Simulation summary

With r2SCAN, we obtain for W2B (I4/mcm) (+4.5% uniaxial strain along [100], other dimensions held) a density of states within about 0.2 eV of the Fermi level of 0.548 states/eV per atom, an energy relative to the unstrained cell of 40.24 meV/atom and a uniaxial stress, positive in tension of 21.84 GPa.
Calculations on trigonal GaIn2La3 (#164) with MACE-MPA-0 (machine-learned potential) yield a lowest optical phonon at the zone centre (negative if imaginary) of 52.54 cm⁻¹.
With PET-OMat-S (machine-learned potential), we obtain for tetragonal V2TaC3 (#129) a bulk modulus of 282 GPa.
Calculations on Sb4O2S2TeSe (Cm) with GW (G₀W₀@r2SCAN) yield a theoretical smallest direct gap of 1.286 eV.
Calculations on monoclinic In3AsS3 (#8) with HSE06 (remark: without LO-TO splitting) yield a highest zone-center phonon frequency of 352 cm⁻¹.
Calculations on cubic Lu3MgO (#221) (+1% (111) biaxial strain) with LDA yield a density of states within about 0.2 eV of the Fermi level of 0.571 states/eV per atom.
With PBEsol, we obtain for Ca3BN3 (P4/mmm) a formation energy of -1.16 eV per atom.
With PBEsol, we obtain for tetragonal CuPt5Ag2 (#139) (remark: without LO-TO splitting) a highest zone-center phonon frequency of 222 cm⁻¹.